DFT results

| Crystal | Symmetry | System | Method | Remark | Result |
|---|---|---|---|---|---|
| TiSiC2 | P6_3mc | - | SevenNet-0 (machine-learned potential) | - | bulk modulus B 192 GPa |
| Ti3TaSi4 | Pmmm | Nb at the Ta position, 1 in 4 | PBEsol | - | DOS near EF (about ±0.4 eV) 0.589 states/eV per atom |
| fcc Ir | Fm-3m | - | TPSS | - | DOS near EF (about ±0.4 eV) 0.894 states/eV per atom |
| ordered K0.5Na0.5ZnF3 | Fm-3m | - | LDA | - | average high-frequency dielectric constant 2.352; orientationally averaged refractive index in the long-wavelength limit 1.534; extraordinary minus ordinary refractive index 0.000 |
| NaH | I4/mmm | neutral native H interstitial, under +1% of biaxial strain in the (001) plane, 32-atom cell, H-rich | PBE | - | formation energy 1.83 eV |
| ordered Hf0.75Ti0.25Se2 | - | Cl at the Se position (site 1 of 4) in a sheet, 1 in 24 | PBEsol | - | cell parameter a 3.652 Å; unit cell dimension b 12.64 Å; thickness t measured between outermost atomic centres 3.261 Å; ⟨d⟩ from the doped site to its 3 NNs 2.631 Å; relative change in area per atom -0.209 % |
| ordered Cs0.5Rb0.5TlBi2O4 | C2 | - | PBE | - | V/N 24.7 Å3/atom |
| zinc-blende InN | - | neutral native N interstitial, 32-atom cell | PW91 | doubtful: the moment doesn't fit the electron count, so bands are partly filled on this k-mesh | computed electronic gap between occupied and empty levels 0.000 eV |